Computed values

DFT-r2SCAN gives AgAu5Zn (P4/mmm) a reflectivity for light of wavelength 450 nm of 53 %, a reflectivity for light of wavelength 550 nm of 87 %, a reflectivity for light of wavelength 633 nm of 90 % and a reflectivity for light of wavelength 650 nm of 90 %.

r2SCAN+U+rVV10 predicts that CsHg2MnCl8 (P-1) has a magnetization M of 0.0 μB/atom.